First-principles data

[r2SCAN molecular dynamics] chlorinated monoclinic HfO2(-111), with 2.3 terminal Cl and 6.9 bridging Cl per nm², one impact of a neutral 25 eV Ar atom, incident along the normal, aimed at a point 0.1 Å from the highest Hf atom, on a line that passes 0.10 Å from Hf at the top and 1.27 Å from O 1.5 Å below the top, slab at 0 K, depths below the host's highest atom, negative above it (remark: one trajectory, not a mean): projectile depth d(t = 1.2 fs) = -4.77 angstrom, projectile depth d(t = 7.1 fs) = -4.12 angstrom, projectile depth d(t = 13 fs) = -3.47 angstrom, projectile depth d(t = 19.1 fs) = -2.82 angstrom, projectile depth d(t = 25.6 fs) = -2.18 angstrom, projectile depth d(t = 35.2 fs) = -1.55 angstrom
[r2SCAN molecular dynamics] bare Pt(111), one impact of a neutral 6.8 eV Xe atom, incident at 30° from the normal, on a line that passes 0.39 Å from Pt at the top and 0.99 Å from Pt 2.3 Å below the top, slab at 0 K, depths below the host's highest atom, negative above it (remark: one trajectory, not a mean): projectile depth d(t = 1.3 fs) = -4.32 angstrom, projectile depth d(t = 24 fs) = -3.69 angstrom, projectile depth d(t = 44.4 fs) = -3.13 angstrom, projectile depth d(t = 65 fs) = -2.57 angstrom, projectile depth d(t = 87 fs) = -2.03 angstrom, projectile depth d(t = 97.5 fs) = -1.87 angstrom
[r2SCAN molecular dynamics] graphite(0001), one impact of a neutral 14 eV Ar atom, incident at 45° from the normal, on a line that passes 1.26 Å from C at the top and 0.43 Å from C at the top, slab at 0 K, depths below the host's highest atom, negative above it (remark: one trajectory, not a mean): projectile depth d(t = 46.8 fs) = -1.64 angstrom, projectile depth d(t = 59.1 fs) = -1.83 angstrom, projectile depth d(t = 71.3 fs) = -2.11 angstrom, projectile depth d(t = 83.3 fs) = -2.44 angstrom, projectile depth d(t = 95.3 fs) = -2.77 angstrom, projectile depth d(t = 107.3 fs) = -3.11 angstrom
[r2SCAN molecular dynamics] bare Mo(110) surface, one impact of a neutral 15 eV Ar atom, perpendicular incidence, nominal impact point 0.1 Å from the midpoint of the top layer's widest interatomic gap, incidence axis 1.56 and 1.72 Å from Mo atoms in that layer, Ts = 0 K, depth zero at the host's topmost atom and increasing into the bulk (remark: one trajectory, not a mean): projectile depth d(t = 49.9 fs) = -0.67 angstrom, projectile depth d(t = 77.5 fs) = -1.18 angstrom, projectile depth d(t = 96.1 fs) = -1.83 angstrom, projectile depth d(t = 113.1 fs) = -2.48 angstrom, projectile depth d(t = 129.8 fs) = -3.12 angstrom, projectile depth d(t = 146.4 fs) = -3.76 angstrom
[r2SCAN molecular dynamics] bare W(110) surface, one impact of a neutral 5 eV Cl atom, impact along the surface normal, target point offset 0.1 Å from the highest W, initial lateral distances 0.10 Å to top W and 1.48 Å to subsurface W (2.1 Å deep), substrate temperature 0 K, depths referenced to the highest host atom, positive inward (remark: one trajectory, not a mean): projectile depth d(t = 1.3 fs) = -3.57 angstrom, projectile depth d(t = 11.5 fs) = -2.94 angstrom, projectile depth d(t = 21 fs) = -2.31 angstrom, projectile depth d(t = 33.6 fs) = -1.69 angstrom, projectile depth d(t = 37.1 fs) = -1.73 angstrom, projectile depth d(t = 50.1 fs) = -2.35 angstrom
[r2SCAN molecular dynamics] bare Ru(0001) surface, one impact of a neutral 25 eV Cl atom, impact along the surface normal, target point offset 0.1 Å from the highest Ru, initial lateral distances 0.10 Å to top Ru and 1.48 Å to subsurface Ru (2.0 Å deep), substrate temperature 0 K, depths referenced to the highest host atom, positive inward (remark: one trajectory, not a mean): projectile depth d(t = 0.7 fs) = -3.41 angstrom, projectile depth d(t = 5.9 fs) = -2.78 angstrom, projectile depth d(t = 11 fs) = -2.15 angstrom, projectile depth d(t = 16.4 fs) = -1.53 angstrom, projectile depth d(t = 19.6 fs) = -1.32 angstrom, projectile depth d(t = 29.2 fs) = -1.70 angstrom
[r2SCAN molecular dynamics] rearranged form of amorphous SiO2 with F, one impact of a neutral 50 eV Ar atom, incident along the normal, aimed at a point 0.1 Å from the middle of the widest gap between the top atoms, on a line that passes 1.84 Å from F 0.5 Å below the top and 1.56 Å from O 1.2 Å below the top, slab at 0 K, depths below the host's highest atom, negative above it (remark: one trajectory, not a mean; a learned potential made the glass): projectile depth d(t = 254.1 fs) = 6.00 angstrom
[r2SCAN molecular dynamics] silicon (100) (clean p(2×2) buckled-dimer starting surface, added chlorine coverage 10.2 nm⁻²), one impact of a neutral 25 eV Ar atom, incident along the normal, aimed at a point 0.1 Å from the highest atom, which is Cl, on a line that passes 0.10 Å from Cl 1.0 Å above the top and 1.68 Å from Si at the top, slab at 0 K, depths below the host's highest atom, negative above it (remark: one trajectory, not a mean): projectile depth d(t = 86.1 fs) = -2.11 angstrom, projectile depth d(t = 127 fs) = -2.15 angstrom, projectile depth d(t = 211 fs) = -2.27 angstrom, projectile depth d(t = 295 fs) = -2.39 angstrom, projectile depth d(t = 337 fs) = -2.47 angstrom, projectile depth d(t = 421 fs) = -2.76 angstrom
[r2SCAN molecular dynamics] single layer of MoS₂, one impact of a neutral 35 eV Ar atom, perpendicular incidence, nominal impact point 0.1 Å from the midpoint of the top layer's widest interatomic gap, incidence axis 1.73 and 1.87 Å from S atoms in that layer, Ts = 0 K, depth zero at the host's topmost atom and increasing into the bulk (remark: one trajectory, not a mean): projectile depth d(t = 1 fs) = -3.27 angstrom, projectile depth d(t = 6 fs) = -2.62 angstrom, projectile depth d(t = 11 fs) = -1.97 angstrom, projectile depth d(t = 16.2 fs) = -1.32 angstrom, projectile depth d(t = 21.9 fs) = -0.68 angstrom, projectile depth d(t = 28.8 fs) = -0.05 angstrom
[r2SCAN molecular dynamics] bare Cu(111) surface, one impact of a neutral 50 eV Ar atom, impact along the surface normal, target point offset 0.1 Å from the highest Cu, initial lateral distances 0.10 Å to top Cu and 1.36 Å to subsurface Cu (2.1 Å deep), substrate temperature 0 K, depths referenced to the highest host atom, positive inward (remark: one trajectory, not a mean): projectile depth d(t = 0.8 fs) = -3.97 angstrom, projectile depth d(t = 5 fs) = -3.32 angstrom, projectile depth d(t = 9.2 fs) = -2.67 angstrom, projectile depth d(t = 13.4 fs) = -2.02 angstrom, projectile depth d(t = 17.8 fs) = -1.38 angstrom, projectile depth d(t = 20.9 fs) = -1.09 angstrom
[r2SCAN molecular dynamics] Cl/Si₀.₅Ge₀.₅(100)-(2×1) at a coverage of 1 Cl per dimer atom, one impact of a neutral 25 eV Ar atom, incident along the normal, aimed at a point 0.1 Å from the highest atom, which is Cl, on a line that passes 0.10 Å from Cl 2.0 Å above the top and 0.75 Å from Ge at the top, slab at 0 K, depths below the host's highest atom, negative above it (remark: one trajectory, not a mean): projectile depth d(t = 1.2 fs) = -5.71 angstrom, projectile depth d(t = 7.1 fs) = -5.06 angstrom, projectile depth d(t = 13 fs) = -4.41 angstrom, projectile depth d(t = 19.3 fs) = -3.77 angstrom, projectile depth d(t = 25.9 fs) = -3.31 angstrom, projectile depth d(t = 38.2 fs) = -3.22 angstrom
[r2SCAN molecular dynamics] a-Si₃N₄ with F and NH (rearranged structure), one impact of a neutral 25 eV Ar atom, incidence: normal, impact parameters: 0.33 Å (H, 1.0 Å deep) and 0.78 Å (N, 1.8 Å deep), slab temperature: 0 K, depth origin: topmost host atom, positive downward (remark: one trajectory, not a mean; a learned potential made the glass): projectile depth d(t = 1.2 fs) = -1.97 angstrom, projectile depth d(t = 7.1 fs) = -1.32 angstrom, projectile depth d(t = 13 fs) = -0.67 angstrom, projectile depth d(t = 19.1 fs) = -0.05 angstrom, projectile depth d(t = 23.4 fs) = 0.33 angstrom, projectile depth d(t = 26.9 fs) = 0.59 angstrom